Calculated properties

Within DFT-PBEsol, B2 ScIr (Pm-3m, #221) is found to have a theoretical density of 12.14 g/cm³, an E_compound − E_competing phases of -113 meV atom⁻¹ and a N(E_F) of 0.22 per eV per atom.
Within DFT-r2SCAN, Tb11CdAuGe8Si3O42 (C2/m, #12) is found to have a theoretical density of 7.74 g/cm³ and an E_compound − E_competing phases of 48 meV atom⁻¹.
antimonyl chloride (P21/c, #14) was studied in r2SCAN+rVV10, where its theoretical density equals 4.79 g/cm³, its E_compound − E_competing phases equals 15 meV atom⁻¹ and its cohesive energy (E_coh) equals 3.64 eV atom⁻¹.
Within r2SCAN+rVV10, CsK2Ag3P2 (cesium potassium silver phosphide) (R-3m, #166) is found to have a theoretical density of 4.60 g/cm³, an E_compound − E_competing phases of -23 meV atom⁻¹ and a cohesive energy (E_coh) of 2.82 eV atom⁻¹.
Within DFT-r2SCAN, TiSn3O8 (titanium tin oxide) (Pmm2, #25) (nonmagnetic calculation) is found to have a theoretical density of 6.27 g/cm³ and a cohesive energy (E_coh) of 5.31 eV atom⁻¹.
YSb3Se6 (Pm) was studied in DFT-r2SCAN, where its theoretical density equals 5.24 g/cm³, its E_compound − E_competing phases equals 28 meV atom⁻¹ and its cohesive energy (E_coh) equals 3.43 eV atom⁻¹.
Within DFT-r2SCAN, Sr3LaTi4N8 (strontium lanthanum titanium nitride) (Pmm2, #25) is found to have a theoretical density of 5.11 g/cm³, an E_compound − E_competing phases of 18 meV atom⁻¹, a cohesive energy (E_coh) of 5.77 eV atom⁻¹ and a N(E_F) of 0.20 per eV per atom.
Gd5Zn2As3O5 (P3m1, #156) was studied in LAK, where its theoretical density equals 7.47 g/cm³.
CoSn3F3 (cobalt tin fluoride) (Pm-3m, #221) was studied in r2SCAN+rVV10, where its theoretical density equals 6.58 g/cm³, its E_compound − E_competing phases equals 20 meV atom⁻¹ and its cohesive energy (E_coh) equals 4.10 eV atom⁻¹.
Within r2SCAN+rVV10, K2Ba6Pt3 (P-3m1) is found to have a theoretical density of 4.55 g/cm³, an E_compound − E_competing phases of 5 meV atom⁻¹, a cohesive energy (E_coh) of 3.59 eV atom⁻¹ and a N(E_F) of 0.58 per eV per atom.
In experiments on BN (R3m), the density is 2.25 g/cm³ (rhombohedral). In experiments on BN (phase not stated), the cohesive energy is 314.6 kcal/mol. Within DFT-r2SCAN, rhombohedral boron nitride is found to have a theoretical density of 2.22 g/cm³, an E_compound − E_competing phases of -1220 meV atom⁻¹ and a cohesive energy (E_coh) of 6.87 eV atom⁻¹.
Within DFT-r2SCAN, SrLaNiH5 (strontium lanthanum nickel hydride) (P21/m, #11) is found to have a theoretical density of 4.95 g/cm³ and an E_compound − E_competing phases of -1 meV atom⁻¹.
Within r2SCAN+rVV10, CdInGaSnN4 (Pc, #7) is found to have a theoretical density of 6.83 g/cm³, an E_compound − E_competing phases of 54 meV atom⁻¹ and a cohesive energy (E_coh) of 3.86 eV atom⁻¹.
Within DFT-r2SCAN, Bi2TeF4 (R-3m) is found to have a theoretical density of 8.71 g/cm³, an E_compound − E_competing phases of 136 meV atom⁻¹ and a cohesive energy (E_coh) of 3.40 eV atom⁻¹.
BaHfSe3 (barium hafnium selenide) (P21/c, #14) was studied in DFT-r2SCAN, where its theoretical density equals 6.31 g/cm³, its E_compound − E_competing phases equals 28 meV atom⁻¹ and its cohesive energy (E_coh) equals 5.10 eV atom⁻¹.
Experimentally, Bi2S3 (Pnma) has a cohesive energy of 1393.7 kJ/mol (298 K, enthalpy of atomisation at 298.15 K). Experimentally, Bi2S3 (bismuthinite, stibnite type, Pnma) has a density of 6.8081 g/cm³ (299 K, X-ray diffraction). Within r2SCAN+rVV10, bismuth(III) sulfide (P63mc, #186) is found to have a theoretical density of 6.51 g/cm³, an E_compound − E_competing phases of 32 meV atom⁻¹ and a cohesive energy (E_coh) of 3.26 eV atom⁻¹.
Y4As3 (yttrium arsenide) (R-3m, #166) was studied in optB86b-vdW, where its theoretical density equals 5.24 g/cm³, its E_compound − E_competing phases equals 52 meV atom⁻¹ and its N(E_F) equals 0.36 per eV per atom.
Within DFT-r2SCAN, the Mg-Hf-Zr compound MgHfZr (I4mm, #107) is found to have a theoretical density of 7.07 g/cm³, an E_compound − E_competing phases of 28 meV atom⁻¹, a cohesive energy (E_coh) of 4.58 eV atom⁻¹ and a N(E_F) of 0.55 per eV per atom.
YNiAl5 (P4/mmm) was studied in DFT-r2SCAN, where its theoretical density equals 3.91 g/cm³, its cohesive energy (E_coh) equals 4.30 eV atom⁻¹ and its N(E_F) equals 0.29 per eV per atom.
Within r2SCAN+U, Li2CrVO4 (lithium chromium vanadium oxide) (P2/m, #10) is found to have a theoretical density of 4.25 g/cm³ and an E_compound − E_competing phases of 3 meV atom⁻¹.
Within DFT-r2SCAN, SrLu3AlSiO9 (P21/c) is found to have a theoretical density of 6.79 g/cm³, an E_compound − E_competing phases of 45 meV atom⁻¹ and a cohesive energy (E_coh) of 6.78 eV atom⁻¹.
LiBi2VO6 (lithium bismuth vanadium oxide) (R3, #146) was studied in DFT-r2SCAN, where its theoretical density equals 7.63 g/cm³, its E_compound − E_competing phases equals 78 meV atom⁻¹ and its cohesive energy (E_coh) equals 4.67 eV atom⁻¹.
Dy2Fe2Te (dysprosium iron telluride) (P63/mmc, #194) was studied in DFT-r2SCAN, where its theoretical density equals 8.49 g/cm³, its E_compound − E_competing phases equals 102 meV atom⁻¹ and its N(E_F) equals 0.45 per eV per atom.
Within r2SCAN+rVV10, NaPrSnS3 (sodium praseodymium tin sulfide) (P3m1, #156) is found to have a theoretical density of 4.20 g/cm³ and an E_compound − E_competing phases of 55 meV atom⁻¹.